{"compound": "coherent interface of W(001) with TiN(001)", "system": "commensurate 1:1 interface supercell, rotated 0°, TiN strained 5.9%/5.9%", "method": "DFT (r2SCAN)", "remark": "an idealized interface; the partner is strained, as a thick film wouldn't be; a lower structure may exist", "lowest formation energy of an interfacial W vacancy (against bulk W) [eV]": 3.03, "lowest formation energy of an interfacial W interstitial (against bulk W) [eV]": 7.39}